{"formula": "NiMnTeO6", "sg": "P4_2nm", "xc": "r2SCAN+U", "Ni root mean square displacement (1D RMSD) at 298 K [angstrom]": 0.058, "Mn root mean square displacement (1D RMSD) at 298 K [angstrom]": 0.051, "Te root mean square displacement (1D RMSD) at 298 K [angstrom]": 0.047, "O root mean square displacement (1D RMSD) at 298 K [angstrom]": 0.070}
{"formula": "C6H15BrN3NaO3", "sg": "P31c", "xc": "r2SCAN+rVV10", "rms vibrational amplitude of nitrogen in the c direction at 298 K [angstrom]": 0.163, "298 K rms displacement ⟨u_⊥c²⟩^(1/2) of nitrogen atoms [angstrom]": 0.133, "rms vibrational amplitude of hydrogen in the c direction at 298 K [angstrom]": 0.201, "298 K rms displacement ⟨u_⊥c²⟩^(1/2) of hydrogen atoms [angstrom]": 0.193, "rms vibrational amplitude of bromine in the c direction at 298 K [angstrom]": 0.159, "298 K rms displacement ⟨u_⊥c²⟩^(1/2) of bromine atoms [angstrom]": 0.132}
{"formula": "Ba6SeS5", "sg": "C2/m", "xc": "r2SCAN and r2SCAN+rVV10", "highest polar LO phonon frequency [cm⁻¹]": 250}
{"formula": "Cu3NbTe3S", "sg": "R3m", "case": "p-type conduction", "xc": "r2SCAN + SOC", "remark": "The undoped crystal's own electrons and holes change the coefficient by 10 μV/K or more up to 10¹⁸ per cm³ at 900 K, and the second set's often at heavier doping and lower temperature too. Those values hang on the gap, and on giving electrons and holes the same relaxation time. r2SCAN usually makes a gap too narrow. HSE06 gives these bands a gap of 1.39 eV", "Seebeck coefficient at 600 K and a carrier concentration of 1e+18 cm⁻³ [μV K⁻¹]": 485, "Seebeck coefficient at 600 K and a carrier concentration of 1e+19 cm⁻³ [μV K⁻¹]": 291, "Seebeck coefficient at 600 K and a carrier concentration of 1e+20 cm⁻³ [μV K⁻¹]": 133, "Seebeck coefficient at 600 K and a carrier concentration of 1e+21 cm⁻³ [μV K⁻¹]": 87}